Computed values

| crystal | space group | system | method | result |
|---|---|---|---|---|
| CdO | - | free-standing 2D crystal, isotropic in-plane strain of -1.2% | PBE+D3(BJ) | max. Γ phonon freq. (computed cell) 501.0 cm-1; energy relative to the unstrained structure 3.284 meV per atom; average in-plane stress (tensile positive) -0.939 N/m |
| BaSrZrSnO6 | P4/nmm, #129 | - | SevenNet-0+D3(BJ) (machine-learned potential) | max. Γ phonon freq. (computed cell) 781.8 cm-1; energy difference ΔE with respect to the F-43m ordered configuration -3.941 meV per atom |
| MgTiO3 | I4/mcm, #140 | - | DFT-PBE | max. Γ phonon freq. (computed cell) 859.1 cm-1 |
| NiO | R-3m, #166 | [11-20]–[1-100] shear strain: +5.4% | rigid-ion Morse (force field) | max. Γ phonon freq. (computed cell) 725.0 cm-1; energy relative to the unstrained structure 9.728 meV per atom; shearing stress (τ) 6.279 GPa |
| Fe | I4/mmm | +2.4% uniaxial strain along [001] | MACE-MPA-0 (machine-learned potential) | max. Γ phonon freq. (computed cell) 115.2 cm-1 |
| Li2TaNbO6 | C2/m | - | MACE-MPA-0 (machine-learned potential) | max. Γ phonon freq. (computed cell) 743.9 cm-1; energy difference ΔE with respect to the C2 ordered configuration 0.337 meV per atom |
| ZnO | R-3m | on the lattice of NiO | PBEsol+U | max. Γ phonon freq. (computed cell) 555.1 cm-1 |
| CsRbSnF6 | P-3m1, #164 | P-3m1 ordered phase, 100% dissimilar pairs | DFT-PBEsol | max. Γ phonon freq. (computed cell) 544.3 cm-1; energy difference ΔE with respect to the P3m1 ordered configuration -0.014 meV per atom |
| PbTiO3 | I4/mcm, #140 | - | MACE-MPA-0 (machine-learned potential) | max. Γ phonon freq. (computed cell) 754.1 cm-1 |
| A7 Sb | - | - | SevenNet-l3i5 (machine-learned potential) | max. Γ phonon freq. (computed cell) 150.1 cm-1 |
| RuNbO4 | Cmmm, #65 | - | PET-OMat-S (machine-learned potential) | max. Γ phonon freq. (computed cell) 643.3 cm-1 |